First-principles data

[r2SCAN+rVV10] clean AlAs(110), neutral In atom on Al's site, 1.36 nm² cell: mean In–host bond length ⟨d⟩ at a site in the outermost atomic layer = 2.58 Å, average bond length between In in the second atomic layer and its host neighbors = 2.63 Å, mean In–host bond length with In two atomic layers below the topmost layer = 2.61 Å, fourth-layer mean In–host bond length = 2.60 Å, average In–host bond length for In in the sixth atomic layer = 2.59 Å